Calculated properties

Crystal  Space group  System  Functional  Result
hexagonal La5Sn3C  P63/mcm, No. 193  (11-22) slab, terminated by Sn over 2 La  DFT-r2SCAN  surface energy per unit area 0.76 J/m²
tetragonal AgMn2InTe4  I-42m, No. 121  point defect V_{Mn}⁰, Mn-rich limit  r2SCAN+rVV10  formation energy before relaxation 2.66 eV; change in net magnetic moment 3 μB